First-principles data

parallel bilayer of MgBr2 in AbC CaB stacking, stacking listed bottom to top, anions in uppercase
functional: HSE06-D3(BJ) on r2SCAN+rVV10 geometries
remark: not checked against measurements; sensitive to the layer spacing, which this method didn't relax
E − E(AbC AbC): 68.34 meV per unit cell

Si₃H₈* → SiH₃SiH₂SiH₂* + H* reaction on dmap-precovered (1.9 dmap/nm²) NiSi(111) with Ni/Si termination, 1.54 nm² cell, dmap: 1-dimethylamino-2-propoxide
functional: harmonic transition-state theory on r2SCAN+rVV10//rev-vdW-DF2
remark: the same calculation in rev-vdW-DF2 missed its lab check on clean surfaces' barriers; the layer rearranges into a lower form than its reference; the layer has a lower arrangement that the search missed; getting through the layer probably has a higher barrier; no saddle, as the path falls straight to the products
base-10 logarithm of the per-site reverse rate constant in s⁻¹ at 300 °C and unit coverages: 1.5

amorphous In-Ga-Zn oxide (In:Ga:Zn = 3:2:1), Ga atom (bonded to 5 O at 1.89 to 2.07 Å), defect-free, quenched sample 8
functional: r2SCAN
remark: such values missed their lab check; a learned potential made the glass
C_Q(⁷¹Ga): 6.6 MHz
asymmetry ηQ of the quadrupole coupling tensor: 0.65

m-HfO₂(010) between two Mo(110) contacts (5.6 extra O/nm²), O atom (bonded to 3 Hf at 2.04 to 2.13 Å; 2.6 Å from the defect's centre; 3.8 Å into the monoclinic HfO2(010) from the electrode's outer plane) at interstitial H (1.6 Å into the monoclinic HfO2(010) from the electrode's outer plane) in a stack
functional: PBEsol ΔSCF on r2SCAN geometries
remark: atoms' shifts narrowly missed their lab check; one small model of the interface; the oxide's binding energies are probably too high
Fermi-level-referenced O 1s binding energy (calibrated with one measured line): 530.78 eV

gas-phase conversion of NiCl₂ to Ni(PH₂)Cl via protonolysis by PH₃ with release of HCl
functional: ωB97M-V//ωB97X-D3(BJ)
remark: this method missed its lab check on transition metals' reaction enthalpies
ΔrH(298 K): 91.8 kJ/mol
Gibbs free energy change for the reaction at 100 °C and 1 bar: 84.2 kJ/mol
Gibbs free energy change for the reaction at 200 °C and 1 bar: 81.9 kJ/mol
Gibbs free energy change for the reaction at 300 °C and 1 bar: 79.4 kJ/mol
Gibbs free energy change for the reaction at 400 °C and 1 bar: 76.8 kJ/mol

a 4-atom Mn cluster on bare InP(110), lowest form found, unreacted with the surface
functional: r2SCAN+rVV10
remark: this method missed its lab check; an atom lies within the surface; includes a change of depth between the clusters; rests on an intact structure that is metastable against reacting with the surface; its magnetic state differs between methods
dissociation energy into adsorbed 2-atom and 2-atom clusters: 1.39 eV

reaction Hf(N(CH3)2)4* → Hf(N(CH3)2)3* + N(CH3)2* on Si-terminated HfSi(210) (axes b < c < a)
functional: rev-vdW-DF2
remark: this method puts whole depositions too far uphill
ΔrE for separately adsorbed species: -0.46 eV

HfSiO4 [I41/amd], Ta on Si's site
functional: DD-RSH-CAM
shortest Ta–O separation, defect charge -4: 1.94 Å
off-centre displacement of the Ta atom at charge -4: 0.44 Å
shortest Ta–O separation, defect charge -5: 2.00 Å
off-centre displacement of the Ta atom at charge -5: 0.48 Å

bcc Fe [Im-3m], Pt on Fe's site
functional: PBEsol
remark: the same calculation in RPBE missed its lab check
one third of the trace of the isotropic elastic dipole tensor, Tr(P)/3 (positive if the defect expands the lattice): 10.6 eV

tantalum diboride [P6/mmm], vacancy-mediated migration of La, on the Ta sublattice, in a pair with one Ta vacancy
functional: PBEsol on r2SCAN geometries
remark: the same calculation in r2SCAN missed its lab check
activation energy of diffusion at a fixed vacancy concentration: 6.21 eV

amorphous In-Ga oxide (In:Ga = 1:5), H atom (neighbours Ga at 1.67 Å (which has 3 O), Ga at 1.76 Å (3 O); nearest O at 2.59 and 2.71 Å) at an O vacancy holding one H (charge +1; as H on metal; the missing O was bonded to 1 In and 2 Ga; nearest metals Ga at 1.6 Å, Ga at 2.0 Å, In at 2.5 Å, Ga at 3.3 Å and Ga at 3.6 Å)
functional: HSE06 on r2SCAN geometries
remark: such values missed their lab check, which had only other elements; a learned potential made the glass
quadrupolar coupling C_Q(²H): 0.077 MHz
asymmetry ηQ of the quadrupole coupling tensor: 0.25

amorphous In-Zn oxide (In:Zn = 1:2), Zn atom (bonded to 4 O; to 5 O without the defect; 3.92 Å from the defect) at an O vacancy (charge +2; the missing O was bonded to 2 In and 2 Zn; nearest metals Zn at 1.9 Å, In at 1.9 Å, Zn at 2.0 Å, In at 2.5 Å and Zn at 3.0 Å)
functional: r2SCAN
remark: not checked against measurements; a learned potential made the glass; without the cell's charged background, about 0.2 eV higher per unit of positive charge; with the core hole its sign may differ
Zn 1s binding energy shift in the initial-state approximation, relative to the Zn mean in the pristine film: 0.41 eV
initial-state chemical shift of the Zn 1s XPS binding energy from the same atom's defect-free value: 0.42 eV

gaseous BMe3(NHMe2), name: (dimethylamine)trimethylboron
functional: CCSD(T)//ωB97X-D3(BJ)
remark: not checked against measurements
vertical ionization energy: 9.54 eV
adiabatic IE: 8.27 eV

periodic bulk crystal of HfF₄ [C2/c], etch reaction HfF4(s) + 2 N2H4(g) → HfF4(N2H4)2(g)
functional: ωB97M-V//r2SCAN+rVV10
remark: only r2SCAN+rVV10 has a lab check's verdict
overall energy of reaction per atom etched: 0.46 eV

adsorbate-free Au(111) surface, ordered monolayer of the sulfonic acid C10H5F17O3S (R-SO3H → RSO3* + ½ H2, R = 1H,1H,2H,2H-perfluorodecyl), molecular coverage 3.43 nm⁻², 1 per periodic cell
functional: rev-vdW-DF2
remark: not checked against measurements; without the herringbone reconstruction
reaction energy per molecule relative to the uncoated surface and gas-phase molecules (negative = favorable): -0.83 eV
ΔE_rxn per unit area (vs uncoated surface + gas, negative if exothermic): -2.9 eV/nm²
work function of the bare surface: 5.47 eV

diamond(111), with one H on each top C atom, after adsorbing 2.3 H per nm², surface unit cell of 0.88 nm²
functional: r2SCAN+rVV10
remark: a rebuilt layer, which a real surface needn't reach; this method missed its lab check on level shifts
surface-modification-induced change in vacuum level relative to the electrostatic potential at the slab center: -0.09 eV

ZrCl₄ on the fluorinated α-Al₂O₃ (0001) face with 5.1 on-top F and 5.1 bridging F per square nanometre, adsorbed as the whole molecule, 0.73 per square nanometre
functional: r2SCAN+rVV10
remark: not checked against measurements
E_slab+ads − E_slab − E_ads,free: -1.16 eV

N2 adsorbed on Rh(111) precovered with 3.0 PF3 per nm², 1.01 nm² cell
functional: rev-vdW-DF2
adsorbate net charge from Bader charge analysis: -0.16 e
change in work function due to adsorption: 0.00 eV
largest harmonic frequency of the adsorbed species: 2162 cm⁻¹

3C-SiC [F-43m], Al on Si's site next to a vacancy of C, 3C polytype, charge 0, spin 1/2, about Cs symmetry, nucleus: Si with 4 C at 1.87 to 1.89 Å, 3.02 Å from the atom with the most spin, mean of 2 alike
functional: PBEsol on HSE06 geometries
remark: another electronic state than HSE06's
local spin population from Voronoi analysis: 0.007 electrons

a-InGaZnO (In:Ga:Zn = 3:1:1), O atom (bonded to 3 In; 3.71 Å from the defect) at interstitial H (charge -1; as a hydroxyl; nearest metals Zn at 2.4 Å, Zn at 2.7 Å, In at 2.7 Å, In at 2.9 Å and In at 2.9 Å)
functional: r2SCAN
remark: such values missed their lab check; a learned potential made the glass; metals trap two of the electrons, and in HSE06 such forms are almost never as stable as charge +1; includes a lasting rearrangement of the glass
¹⁷O quadrupolar coupling constant C_Q: 6.21 MHz
asymmetry ηQ of the quadrupole coupling tensor: 0.22

dissociation of adsorbed SiH₂I₂ into adsorbed SiH₂I and adsorbed I on the Si-terminated (011) surface of MnP-type RhSi (b < a < c setting) precovered with 8.8 Cl per nm², 1.58 nm² surface supercell
functional: harmonic transition-state theory on RPBE//rev-vdW-DF2
remark: a lower path may have been missed; any barrier to entering the layer is left out
decadic logarithm of the reactive sticking coefficient at 300 °C in the absence of blocking by the layer: -26.6

uncovered (10-10) surface of hexagonal wurtzite-type ZnO, ordered monolayer of the carboxylic acid C11H5F17O2 (R-COOH → RCOO* + H*, R = 1H,1H,2H,2H-perfluorodecyl, H* on a surface anion), molecular coverage 2.39 nm⁻², 2 per periodic cell
functional: rev-vdW-DF2
remark: this kind of calculation missed its lab check; such tilts were far too large
mean tilt angle θ of the tails relative to the surface normal: 56.5 °

Al(CH₃CH(CH₂)CH₃)F₂* → Al(CH₃CH(CH₂)CH₃)F* + F* on the Al-terminated Ni₂Al₃(10-11) surface
functional: optB88-vdW//rev-vdW-DF2
remark: the same calculation in rev-vdW-DF2 missed its lab check
reaction barrier measured from the adsorbed reactant: 0.73 eV
TS energy vs. gas-phase reactant: -1.86 eV

β-gallium sesquioxide, pair made of a substitutional Zn impurity at the Ga site and a substitutional Zr impurity at the Ga site (ZnGa–ZrGa), charge +1, spin 1/2, on the Ga site with 4 O at a mean 1.84 Å and the Ga site with 6 O at a mean 2.00 Å, about C1 symmetry, nucleus: Ga with 4 O at 1.81 to 1.90 Å, 1.9 Å from the atom with the most spin
functional: HSE06
remark: the isotropic part lacks core polarization
smallest-magnitude principal value of the ⁶⁹Ga hyperfine tensor: -59.6 MHz
⁶⁹Ga principal hyperfine coupling constant (second largest in magnitude): -61.4 MHz
gallium-69 hyperfine parameter along the principal axis of strongest coupling: -63.3 MHz